Computed values

Within WC, monoclinic In4SiO8 (space group C2/m) (pressurized to 4 GPa) is found to have an average electron effective mass of 0.20 m_0.
tetragonal V2FeCu5 (space group P-4m2) was studied in MACE-MPA-0 (machine-learned potential), where its volume equals 12.2 Å³/atom.
Within r²SCAN, tetragonal ordered Ag2Te0.5S2.5 (space group I4/m) (pressurized to 2.5 GPa) is found to have a lattice parameter a of 8.458 Å, a c lattice constant of 5.258 Å, a density of 6.353 g/cm3, an avg. NN distance rNN of 2.602 Å, a shortest center-to-vertex distance in the Ag coordination polyhedron of 2.598 Å and a maximum first-shell Ag–neighbour separation r_max of 2.770 Å.
Within r²SCAN, BeCu2I4 (space group I-42m) is found to have a mh* (harmonic average over directions) of 0.735 m_0, a GH of 14.64 GPa, an E_VRH of 37.24 GPa, a stiffness matrix element C11 of 38.89 GPa and a stiffness matrix element C12 of 16.16 GPa.